Compound & System & Functional & Remark & Result \\
\hline
SnO2 (P42/mnm) with Mn on 4.17% of the Sn sites (1.1×10²¹ cm⁻³) & periodic array of neutral dopants, at the undoped r2SCAN lattice, no spin-orbit coupling & r2SCAN & not checked against measurements & CBM weight on Mn 2.4 %; energy of the minority-spin conduction band edge relative to the majority-spin edge 0.018 eV \\
clean W(110) & S atom (bonded to 3 O and C) of intact adsorbed MeSO3H, adsorption density 0.88 nm⁻² & PBEsol ΔSCF on r2SCAN+rVV10 geometries & its lab check passed, but had no case like this; at best metastable, as a reacted form is lower & S 2p3/2 binding energy (referenced to the Fermi level, calibrated to one measured line) 168.44 eV \\